First-principles data

CdSn₅O₆ (Cm), on the lattice of MgSn5O6; PBE+D3(BJ); average nearest-neighbor distance: 2.213 Å; average nearest-neighbor distance at the 4-coordinate Cd site: 2.299 Å